{"compound": "clean (110) surface of molybdenum", "system": "reaction MoOCl4 → MoOCl4* (between the inhibitors) at a full inhibitor layer of butanal (bound by butanal → C4H7O* + ½ H2; 5.9 per nm²), less one molecule per cell,, surface cell area 1.54 nm², p = 10 Pa", "method": "transition-state theory on rev-vdW-DF2//r2SCAN+rVV10", "remark": "not checked against measurements; from a constrained structure, not a true saddle; other bonds change too; the top may be a constrained point on the way into the layer; with estimated vibrations", "log10 of the reverse rate constant in s⁻¹ (400 °C)": 6.9}
{"compound": "clean (110) surface of tungsten", "system": "reaction Hf(NMe2)4 → C8H23HfN4* + H* (by C-H scission; Hf(NMe2)4 = tetrakis(dimethylamido)hafnium) at a full inhibitor layer of acetic acid (bound by AcOH → C2H3O2* + ½ H2; 7.4 per nm²), less one molecule per cell,, surface cell area 1.48 nm², p = 10 Pa", "method": "transition-state theory on rev-vdW-DF2//r2SCAN+rVV10", "remark": "not checked against measurements; a product has no bond to the surface, and might desorb; with estimated vibrations", "log10 of the reverse rate constant in s⁻¹ (250 °C)": 6.8}
{"compound": "TiN(111) capped by 1 ML O in the next-layer N positions, with one in three O bearing H", "system": "reaction O-H* + WF6 → O-WF5* + HF, surface cell area 0.93 nm², p = 10 Pa", "method": "transition-state theory on optB88-vdW//r2SCAN+rVV10", "remark": "r2SCAN+rVV10 missed its lab check on sticking probabilities", "log10 of the reverse rate constant in s⁻¹ (250 °C)": 8.1, "log10 of the reaction probability per collision (250 °C)": -2.7}
{"compound": "amorphous HfO2 with 6.7 OH per nm²", "system": "reaction O-H* + Hf(OtBu)4 → O-Hf(OtBu)3* + tBuOH (Hf(OtBu)4 = tetrakis(tert-butoxo)hafnium) at a full inhibitor layer of (dimethylamino)trimethylsilane (bound by SiMe3(NMe2) + H* → SiC3H9* + C2H7N; 2.5 per nm²), 1.19 nm² cell, gas at 10 Pa", "method": "transition-state theory on ωB97M-V//r2SCAN+rVV10", "remark": "not checked against measurements; a surface atom is drawn up, over an unknown barrier; from a constrained structure, not a true saddle; one patch of a glass that a learned potential made; the top may be a constrained point on the way into the layer; with estimated vibrations", "log10 of the reverse rate constant in s⁻¹ (250 °C)": 9.1, "log10 of the reaction probability per collision (250 °C)": -14.6}
{"compound": "bare Ru(0001)", "system": "reaction Hf(NMe2)4 → C8H23HfN4* + H* (by C-H scission; Hf(NMe2)4 = tetrakis(dimethylamido)hafnium) at a full inhibitor layer of methoxytrimethylsilane (bound by SiMe3(OMe) → SiC4H11O* + ½ H2; 2.5 per nm²), less one molecule per cell,, 1.57 nm² cell, gas at 10 Pa", "method": "transition-state theory on rev-vdW-DF2//r2SCAN+rVV10", "remark": "not checked against measurements; a higher saddle may lie on the way; an unconfirmed saddle; no path to this product was searched; the inhibitors move aside, over an unknown barrier; with estimated vibrations", "log10 of the reverse rate constant in s⁻¹ (250 °C)": 5.9}